Simulation summary

| formula | case | functional | remark | initial-state O 1s binding-energy shift (relative to its element's mean in the defect-free film) [eV] | initial-state O 1s binding-energy shift (relative to the same atom without the defect) [eV] |
|---|---|---|---|---|---|
| amorphous InGaZnO4 of low density (4.75 g/cm³) | O atom (bonded to 1 In, 1 Ga and 1 Zn; 3.48 Å from the defect) at interstitial H (charge -1; as a hydroxyl; nearest metals Zn at 2.5 Å, Zn at 2.5 Å, Zn at 3.2 Å, Ga at 3.6 Å and In at 3.6 Å) | r2SCAN meta-GGA | not checked against measurements; a learned potential made the glass; metals trap two of the electrons, and in HSE06 such forms are almost never as stable as charge +1; without the cell's charged background, about 0.2 eV higher per unit of positive charge; with the core hole its sign may differ | -0.62 | -0.02 |